Computed values

Lu2TeO6 (space group P42/mnm) was studied in Boltzmann equation in r2SCAN, where its share of the lattice thermal conductivity that is tunnelling between modes at 300 K by the Boltzmann equation in r2SCAN equals 2.00 %, its mean width of the phonons, as a share of their frequency, at 300 K by the Boltzmann equation in r2SCAN equals 1.30 % and its mean lattice thermal conductivity at 300 K by the Boltzmann equation in r2SCAN equals 14.10 W/(m K).

tetragonal BeHgGe2As4 (space group I-4, #82) was studied in Boltzmann equation in r2SCAN, where its share of the lattice thermal conductivity that is tunnelling between modes at 300 K by the Boltzmann equation in r2SCAN equals 0.76 %, its ratio of the best direction's lattice thermal conductivity to the worst's at 300 K by the Boltzmann equation in r2SCAN equals 1.29, its lattice thermal conductivity in its worst direction at 300 K by the Boltzmann equation in r2SCAN equals 5.38 W/(m K), its mean width of the phonons, as a share of their frequency, at 300 K by the Boltzmann equation in r2SCAN equals 0.74 % and its mean lattice thermal conductivity in r2SCAN at 300 K equals 6.41 W/(m K).

Within Boltzmann equation in r2SCAN, rhombohedral rubidium lanthanum sulfide RbLaS2 (space group R-3m, #166) is found to have a share of the lattice thermal conductivity that is tunnelling between modes at 300 K by the Boltzmann equation in r2SCAN of 2.29 %, a ratio of the best direction's lattice thermal conductivity to the worst's at 300 K by the Boltzmann equation in r2SCAN of 1.81, a lattice thermal conductivity in r2SCAN at 300 K in the worst direction of 2.01 W/(m K), a mean width of the phonons, as a share of their frequency, at 300 K by the Boltzmann equation in r2SCAN of 2.27 % and a mean lattice thermal conductivity at 300 K by the Boltzmann equation in r2SCAN of 3.09 W/(m K).

Within Boltzmann equation in r2SCAN, monoclinic Ba2SiSe4 (space group P2_1/m, #11) is found to have a share of the lattice thermal conductivity that is tunnelling between modes at 300 K by the Boltzmann equation in r2SCAN of 20.50 %, a ratio of the best direction's lattice thermal conductivity to the worst's at 300 K by the Boltzmann equation in r2SCAN of 1.39, a lattice thermal conductivity in its worst direction at 300 K by the Boltzmann equation in r2SCAN of 0.47 W/(m K), a mean width of the phonons, as a share of their frequency, at 300 K by the Boltzmann equation in r2SCAN of 4.02 % and a mean lattice thermal conductivity in r2SCAN at 300 K of 0.588 W/(m K).

monoclinic cesium bismuth selenide Cs3Bi7Se12 (space group Cm, #8) was studied in Boltzmann equation in r2SCAN, where its share of the lattice thermal conductivity that is tunnelling between modes at 300 K by the Boltzmann equation in r2SCAN equals 34.83 %, its ratio of the best direction's lattice thermal conductivity to the worst's at 300 K by the Boltzmann equation in r2SCAN equals 2.87, its lattice thermal conductivity in its worst direction at 300 K by the Boltzmann equation in r2SCAN equals 0.31 W/(m K), its mean width of the phonons, as a share of their frequency, at 300 K by the Boltzmann equation in r2SCAN equals 6.45 % and its mean lattice thermal conductivity at 300 K by the Boltzmann equation in r2SCAN equals 0.61 W/(m K).

Within Boltzmann equation in r2SCAN+rVV10, MgCd4S5 (space group I-4) is found to have a share of the lattice thermal conductivity that is tunnelling between modes at 300 K by the Boltzmann equation in r2SCAN of 1.43 %, a ratio of the best direction's lattice thermal conductivity to the worst's at 300 K by the Boltzmann equation in r2SCAN of 1.26, a lattice thermal conductivity in its worst direction at 300 K by the Boltzmann equation in r2SCAN of 5.81 W/(m K), a mean width of the phonons, as a share of their frequency, at 300 K by the Boltzmann equation in r2SCAN of 1.20 % and a mean lattice thermal conductivity in r2SCAN with dispersion forces at 300 K of 6.81 W/(m K).

pyrochlore Lu2Ge2O7 (space group Fd-3m) was studied in Boltzmann equation in r2SCAN, where its share of the lattice thermal conductivity that is tunnelling between modes at 300 K by the Boltzmann equation in r2SCAN equals 14.40 %, its ratio of the best direction's lattice thermal conductivity to the worst's at 300 K by the Boltzmann equation in r2SCAN equals 1.00, its lattice thermal conductivity in its worst direction at 300 K by the Boltzmann equation in r2SCAN equals 4.42 W/(m K), its mean width of the phonons, as a share of their frequency, at 300 K by the Boltzmann equation in r2SCAN equals 2.81 % and its mean lattice thermal conductivity in r2SCAN at 300 K equals 4.42 W/(m K).

ZrSnO4 (space group Cmmm) was studied in Boltzmann equation in r2SCAN, where its share of the lattice thermal conductivity that is tunnelling between modes at 300 K by the Boltzmann equation in r2SCAN equals 1.23 %, its ratio of the best direction's lattice thermal conductivity to the worst's at 300 K by the Boltzmann equation in r2SCAN equals 1.62, its lattice thermal conductivity in its worst direction at 300 K by the Boltzmann equation in r2SCAN equals 24.24 W/(m K), its mean width of the phonons, as a share of their frequency, at 300 K by the Boltzmann equation in r2SCAN equals 1.27 % and its mean lattice thermal conductivity at 300 K by the Boltzmann equation in r2SCAN equals 29.76 W/(m K).

Within Boltzmann equation in r2SCAN, monoclinic yttrium vanadium oxide YV3O9 (space group P2_1/m, #11) is found to have a share of the lattice thermal conductivity that is tunnelling between modes at 300 K by the Boltzmann equation in r2SCAN of 25.70 %, a ratio of the lattice thermal conductivity in r2SCAN at 300 K in the best direction to that in the worst of 2, a lattice thermal conductivity in r2SCAN at 300 K in the worst direction of 1.44 W/(m K), a mean width of the phonons, as a share of their frequency, in r2SCAN at 300 K of 3.5 % and a mean lattice thermal conductivity at 300 K by the Boltzmann equation in r2SCAN of 2.15 W/(m K).

cubic magnesium zinc telluride Mg3ZnTe4 (space group P-43m, #215) was studied in Boltzmann equation in r2SCAN+rVV10, where its share of the lattice thermal conductivity that is tunnelling between modes at 300 K by the Boltzmann equation in r2SCAN equals 1.48 %, its ratio of the best direction's lattice thermal conductivity to the worst's at 300 K by the Boltzmann equation in r2SCAN equals 1.00, its lattice thermal conductivity in its worst direction at 300 K by the Boltzmann equation in r2SCAN equals 11.02 W/(m K), its mean width of the phonons, as a share of their frequency, at 300 K by the Boltzmann equation in r2SCAN equals 0.98 % and its mean lattice thermal conductivity in r2SCAN with dispersion forces at 300 K equals 11.0 W/(m K).

Within Boltzmann equation in r2SCAN+rVV10, rhombohedral ZnInAsTe (space group R3m, #160) is found to have a share of the lattice thermal conductivity that is tunnelling between modes at 300 K by the Boltzmann equation in r2SCAN of 0.57 %, a ratio of the best direction's lattice thermal conductivity to the worst's at 300 K by the Boltzmann equation in r2SCAN of 1.25, a lattice thermal conductivity in its worst direction at 300 K by the Boltzmann equation in r2SCAN of 10.51 W/(m K), a mean width of the phonons, as a share of their frequency, at 300 K by the Boltzmann equation in r2SCAN of 1.57 % and a mean lattice thermal conductivity in r2SCAN with dispersion forces at 300 K of 12.3 W/(m K).

rhombohedral MgCN2 (space group R-3m, #166) was studied in Boltzmann equation in r2SCAN+rVV10, where its share of the lattice thermal conductivity that is tunnelling between modes at 300 K by the Boltzmann equation in r2SCAN equals 1.23 %, its ratio of the best direction's lattice thermal conductivity to the worst's at 300 K by the Boltzmann equation in r2SCAN equals 1.09, its lattice thermal conductivity in its worst direction at 300 K by the Boltzmann equation in r2SCAN equals 25.35 W/(m K), its mean width of the phonons, as a share of their frequency, at 300 K by the Boltzmann equation in r2SCAN equals 1.12 % and its mean lattice thermal conductivity at 300 K by the Boltzmann equation in r2SCAN equals 26.15 W/(m K).